DFT results

crystal & space group & functional & Pugh's ductility index (B/G) & v_l [km s⁻¹] & transverse wave speed c_T [km s⁻¹] & mean sound velocity v_m [km s⁻¹] & Debye temperature [K] & minimum lattice thermal conductivity [W/mK] \\
\hline
Sr₃V₂O₃S₄ & P6₃, hexagonal & r2SCAN & 2.70 & 4.63 & 2.31 & 2.59 & 284 & 0.70 \\